DFT results

In2GaAlO6 (space group P-6m2), (0001) in-plane biaxial strain of -1.5%
functional: PBE
average volume per atom: 11.4 Å³/atom

InGa5Al2As8 (space group Cm)
functional: PET-OMat-S+D3(BJ) (machine-learned potential)
remark: without LO-TO splitting
highest optical phonon frequency at Γ: 366 cm⁻¹